DFT results

Crystal	Space group	Case	measured	Functional	Remark	Result
Sn3PtS7Te	R3m	-	-	PBEsol	-	stiffness matrix element C13 24.91 GPa; stiffness matrix element C33 104.2 GPa; stiffness matrix element C44 27.00 GPa; Hill-averaged Poisson ratio 0.249; aggregate compressional wave velocity V_P 3.770 km/s; speed of sound (shear waves, polycrystal) 2.179 km/s
C₅H₁₀N₂O₅	C2/c, No. 15	at 1 GPa	-	HSE06+D3(BJ)	doubtful	directionally averaged hole effective mass (harmonic mean) 8.236 mₑ
Pt₂NiAgCo₈	P2/m, No. 10	uniaxial strain ∥ [010]: -2%	-	PBEsol	-	theoretical bandgap energy 0.00 eV
In₃Ga₄Sb₄As₃	R3m, No. 160	-	-	SevenNet-l3i5 (machine-learned potential)	-	lowest Γ-point phonon frequency excluding acoustic modes (imaginary reported as negative) 19.87 cm-1
Be₄HgTe₅	I4̄m2, No. 119	-	-	WC	doubtful: it includes the strain energy of another functional's geometry	ΔH_f -0.28 eV atom⁻¹
BaCoSn₃	I4mm, No. 107	-	-	MS1	-	electronic DOS in a window of about ±0.2 eV centered on the Fermi energy 0.488 states/eV per atom
CH₇P₇S₄	Pc, No. 7	-	-	r2SCAN+D3(BJ)	-	directionally averaged hole effective mass (harmonic mean) 2.801 mₑ
AgNi2AsO6	R3	spins ferromagnetic	-	PBEsol	-	cell volume per atom 10.1 Å³ per atom
SiAsS₃	C2/m, No. 12	-	-	GW (G₀W₀@PBE)	-	theoretical E_g^dir 2.517 eV; median optical transition energy 5.072 eV
ordered PtSi₀.₂₅Ge₀.₇₅	Pm, No. 6	(100)-plane biaxial strain: +2%	-	MACE-MPA-0 (machine-learned potential)	-	strain energy E_s 6.538 meV/atom; direction-averaged in-plane stress σ_ip (positive for tension) 3.146 GPa
RuAsS	P2₁, No. 4	-	-	PET-OMat-S (machine-learned potential)	-	arithmetic mean of the Voigt and Reuss shear moduli 101.4 GPa; polycrystalline Young's modulus (Hill) 246.5 GPa; Hill-averaged Poisson ratio 0.215; aggregate compressional wave velocity V_P 6.344 km/s; speed of sound (shear waves, polycrystal) 3.821 km/s; Debye temperature from elastic wave velocities 493.4 K
1T-platinum disulfide	P3̄m1, No. 164	(101̄0)-plane biaxial strain: +1%	-	GLLB-SC	-	theoretical E_g^dir 1.305 eV
Fe2Mn5	Immm	-	-	MACE-MPA-0 (machine-learned potential)	without LO-TO splitting	highest optical phonon frequency at Γ 211 cm-1
Nb3VO8F4	Pmm2	-	-	r2SCAN	-	cell volume per atom 14.6 Å³ per atom
La₄ZrN₅	I4/m, No. 87	-	-	WC	-	electronic DOS in a window of about ±0.2 eV centered on the Fermi energy 0.207 states/eV per atom
SnPd₄In	Cmmm, No. 65	-	-	PET-OMat-S (machine-learned potential)	-	cell volume per atom 17.2 Å³ per atom
C₁₈H₁₀Te₂	P2₁/c, No. 14	-	-	rVV10	-	cell volume per atom 11.5 Å³ per atom
Bi3PTe6	R3m	-	-	HSE06	-	theoretical bandgap energy 0.49 eV
ordered In₀.₈Al₀.₂P₀.₈As₀.₂	R3m, No. 160	+2% (112̄0) biaxial strain, out-of-plane dimension fixed	-	HSE06	-	theoretical bandgap energy 1.01 eV
FeNi₂Ge	Fm3̄m, No. 225	-	-	r2SCAN	-	electronic DOS in a window of about ±0.2 eV centered on the Fermi energy 0.572 states/eV per atom; mean Fermi velocity ⟨v_F⟩ 4.517 10⁵ m/s; electron spin polarization in an energy window around E_F -29.20 %; largest local magnetic moment (spin contribution) 3.059 μB
N (nitrogen)	R3̄c, No. 167	-	N2 (solid, Pa-3): density = 1.03 g/cm³ (corrected to 0 K)	rev-vdW-DF2	-	cell parameter a 9.434 angstrom; cell length c 12.70 angstrom; crystal density 1.141 g/cm³; mean nearest-neighbour distance 1.111 angstrom; minimum first-shell distance around N 1.110 angstrom; distance from N to its farthest first-shell neighbor 1.111 angstrom
ordered Sn₀.₅Si₂.₅C	Pmm2, No. 25	applied [010]–[100] shear of +5.4%	-	PBEsol	-	electronic DOS in a window of about ±0.2 eV centered on the Fermi energy 0.283 states/eV per atom; strain energy E_s 7.893 meV/atom; tangential stress 3.285 GPa
BeSe₂	Pnnm, No. 58	at 2 GPa	-	HSE06	-	theoretical bandgap energy 1.01 eV
Sr₃PSb	Pmmn, No. 59	-	-	PBEsol+D3(BJ)	doubtful: it includes the strain energy of another functional's geometry	ΔH_f -1.08 eV atom⁻¹